- Ru-1212 (Ru-1212) [P4/mmm, #123]: DFT-HSE06 calculated band gap 1.20 eV
- Sc<sub>4</sub>PtAu<sub>3</sub> [Pmmm, #47]: DFT-r2SCAN absorption of a small sphere in water (400 to 700 nm) 28 μm²/μm³, absorption of a small sphere in water (700 to 1350 nm) 7.5 μm²/μm³
- Sr<sub>2</sub>PtSn<sub>3</sub> [Cm, #8]: DFT-r2SCAN plasma frequency 2.56 eV, rms Fermi velocity 4.90 ×10⁵ m/s, resistivity times mean free path 38.8 ×10⁻¹⁶ Ω m², lowest plasma frequency 2.01 eV, highest plasma frequency 2.87 eV, resistivity times mean free path along best axis 30.3 ×10⁻¹⁶ Ω m²
- La<sub>2</sub>PtCuGe<sub>2</sub> [P-6m2, #187]: DFT-r2SCAN wavelength (dip in reflectance) 510 nm, reflectance (dip in reflectance) 29 %